Relaxed structures from a DFT study of Ti on B's site in BAs (F-43m)

They can include metastable forms and reference structures, such as a clean host or a free molecule. Learned potentials proposed many of the starting structures, and made any amorphous part.

A periodic cell (As108B107Ti, net moment 1 μB), relaxed in HSE06:
216
Lattice="0 14.3535 0 -14.3535 0 0 0 0 14.3535" pbc="T T T"
B -9.542 0 0.027
B -4.811 0 0.027
B 0 0 0.01
B -11.956 2.398 0.012
B -7.176 2.395 0.002
B -2.395 2.395 0.008
B -9.567 4.786 0.001
B -4.785 4.785 -0.001
B 0 4.811 0.027
B -11.959 7.177 0.002
B -7.177 7.177 0
B -2.395 7.176 0.002
B 0 9.542 0.027
B -9.569 9.568 -0.001
B -4.786 9.567 0.001
B -11.958 11.958 0.008
B -7.177 11.958 0.002
B -2.398 11.955 0.012
As -13.155 1.198 1.201
As -8.361 1.198 1.207
As -3.595 1.197 1.202
As -10.76 3.593 1.201
As -5.981 3.591 1.195
As -1.198 3.595 1.202
As -13.156 5.993 1.207
As -8.372 5.981 1.197
As -3.591 5.981 1.195
As -10.763 8.372 1.195
As -5.982 8.372 1.197
As -1.198 8.361 1.207
As -13.156 10.758 1.202
As -8.373 10.762 1.195
As -3.594 10.76 1.201
As -10.758 13.156 1.202
As -5.993 13.156 1.207
As -1.199 13.155 1.201
B -11.957 0 2.392
B -7.177 0 2.392
B -2.396 0 2.392
B -9.564 2.395 2.392
B -4.789 2.395 2.392
B 0 2.396 2.392
B -11.958 4.789 2.392
B -7.177 4.785 2.392
B -2.396 4.789 2.392
B -9.568 7.177 2.392
B -4.786 7.177 2.392
B 0 7.177 2.392
B -11.958 9.564 2.392
B -7.177 9.568 2.392
B -2.396 9.564 2.392
B -9.564 11.958 2.392
B -4.789 11.958 2.392
B 0 11.957 2.392
As -10.758 1.197 3.583
As -5.993 1.198 3.577
As -1.198 1.198 3.583
As -13.156 3.595 3.583
As -8.373 3.591 3.589
As -3.594 3.593 3.583
As -10.763 5.981 3.589
As -5.982 5.981 3.588
As -1.198 5.993 3.577
As -13.156 8.361 3.577
As -8.372 8.372 3.588
As -3.591 8.372 3.589
As -10.76 10.76 3.583
As -5.981 10.762 3.589
As -1.198 10.758 3.583
As -13.155 13.155 3.583
As -8.361 13.156 3.577
As -3.595 13.156 3.583
B -9.542 0 4.757
B -4.811 0 4.758
B 0 0 4.774
B -11.958 2.395 4.776
B -7.177 2.395 4.782
B -2.398 2.398 4.772
B -9.569 4.785 4.785
B -4.786 4.786 4.783
B 0 4.811 4.757
B -11.959 7.176 4.782
B -7.177 7.177 4.784
B -2.395 7.177 4.782
B 0 9.542 4.757
B -9.567 9.567 4.783
B -4.785 9.568 4.785
B -11.956 11.956 4.772
B -7.176 11.958 4.782
B -2.395 11.958 4.776
As -3.63 1.195 5.935
As -1.196 3.63 5.935
As -13.158 10.723 5.935
As -10.723 13.158 5.935
As -13.155 1.198 5.963
As -8.369 1.197 5.976
As -10.765 3.588 5.98
As -5.984 3.592 5.977
As -13.157 5.984 5.976
As -8.373 5.98 5.979
As -3.592 5.984 5.977
As -10.761 8.369 5.977
As -5.98 8.373 5.979
As -1.197 8.369 5.976
As -8.369 10.761 5.977
As -3.588 10.765 5.98
As -5.985 13.156 5.976
As -1.198 13.155 5.963
B -2.452 0.002 7.108
B -0.002 2.452 7.108
B -14.351 11.901 7.108
B -11.902 14.351 7.108
B -7.177 0 7.175
B -9.566 2.393 7.175
B -4.792 2.395 7.172
B -11.961 4.787 7.175
B -7.178 4.787 7.175
B -2.395 4.792 7.172
B -9.566 7.176 7.175
B -4.787 7.177 7.175
B 0 7.177 7.175
B -11.958 9.561 7.172
B -7.176 9.566 7.175
B -2.393 9.566 7.175
B -9.562 11.958 7.172
B -4.787 11.961 7.175
As -1.366 1.366 8.183
As -12.987 12.987 8.184
As -10.759 1.193 8.37
As -5.983 1.197 8.371
As -13.161 3.595 8.37
As -8.37 3.592 8.372
As -3.622 3.622 8.374
As -10.761 5.984 8.372
As -5.99 5.99 8.372
As -1.198 5.983 8.371
As -13.156 8.371 8.371
As -8.364 8.364 8.372
As -3.592 8.37 8.372
As -10.732 10.731 8.374
As -5.984 10.761 8.372
As -1.193 10.759 8.37
As -8.371 13.156 8.371
As -3.595 13.16 8.37
B -9.565 0 9.569
B -4.788 0 9.569
Ti 0 0 9.569
B -11.914 2.44 9.568
B -7.177 2.394 9.569
B -2.44 2.44 9.57
B -9.548 4.805 9.569
B -4.805 4.805 9.569
B 0 4.788 9.569
B -11.959 7.177 9.569
B -7.177 7.177 9.569
B -2.394 7.177 9.569
B -9.548 9.548 9.569
B -4.805 9.548 9.569
B 0 9.565 9.569
B -11.914 11.914 9.57
B -2.44 11.914 9.568
B -7.177 11.959 9.569
As -8.371 1.197 10.766
As -3.595 1.193 10.768
As -10.732 3.622 10.764
As -5.984 3.592 10.766
As -1.193 3.595 10.768
As -13.156 5.983 10.766
As -8.364 5.99 10.766
As -3.592 5.984 10.766
As -10.761 8.37 10.766
As -5.99 8.364 10.766
As -1.198 8.371 10.766
As -3.622 10.731 10.764
As -13.161 10.759 10.768
As -8.37 10.761 10.766
As -10.759 13.16 10.768
As -5.983 13.156 10.766
As -12.987 1.366 10.954
As -1.366 12.987 10.954
B -11.902 0.002 12.029
B -7.177 0 11.963
B -9.562 2.395 11.966
B -4.787 2.393 11.962
B -14.351 2.452 12.03
B -11.959 4.792 11.966
B -7.176 4.787 11.963
B -2.393 4.787 11.962
B -9.566 7.177 11.963
B -4.787 7.176 11.963
B 0 7.177 11.963
B -11.961 9.566 11.962
B -7.178 9.566 11.963
B -2.395 9.561 11.966
B -0.002 11.901 12.029
B -9.566 11.961 11.962
B -4.792 11.958 11.966
B -2.452 14.351 12.029
As -10.723 1.195 13.203
As -5.985 1.197 13.162
As -1.198 1.198 13.175
As -13.158 3.63 13.203
As -8.369 3.592 13.16
As -3.588 3.588 13.158
As -10.761 5.984 13.16
As -5.98 5.98 13.159
As -1.197 5.984 13.162
As -13.157 8.369 13.162
As -8.373 8.373 13.159
As -3.592 8.369 13.16
As -1.196 10.723 13.203
As -10.765 10.765 13.158
As -5.984 10.761 13.16
As -13.155 13.155 13.175
As -8.369 13.157 13.162
As -3.63 13.158 13.203
